Computed values

formula; symmetry; case; functional; remark; result
Zr2ScRhCu2Al3; Amm2; -; BLYP; doubtful: it includes the strain energy of another functional's geometry; mixing enthalpy with respect to P-62m Zr3RhCu2Al3 and P-62m Sc3RhCu2Al3 2.662 meV atom⁻¹
HfRh6Sb; P4/mmm, no. 123; neutral C interstitial, 32-atom cell, μi = μi(pure element); DFT (LDA); doubtful: it includes the strain energy of another functional's geometry; defect formation enthalpy ΔHf -0.63 eV
BaAg2HfSe4; I222; -; DFT-PBEsol; -; volume 26.9 A^3/atom
Hf4Ta3MoNb4; I4mm, no. 107; -; PET-OMat-S (machine-learned potential); -; E_f 0.06 eV/atom
KAg2VO4; I-42m, no. 121; (100)-oriented surface, 8.7 Å thick; DFT-PBEsol; -; ionization potential (IP) 5.15 eV
Ba2UCuO6; I4/m, no. 87; (100)-oriented surface, 8.5 Å thick; HISS; doubtful: the result may have an error that comes from the set-up or the analysis; largest local spin magnetic moment μ_spin 0.659 μ_B
Zr5GaSn2; I4/mcm, no. 140; -; BEEF-vdW; -; density of states N(E) averaged over approximately EF ± 0.4 eV 0.974 states/eV per atom
Sn2Si5Ge7; I-4m2, no. 119; Sb replacing Ge (site 1 of 4), 1 of 14 replaced; DFT-PBEsol; -; energy of substitution 0.87 eV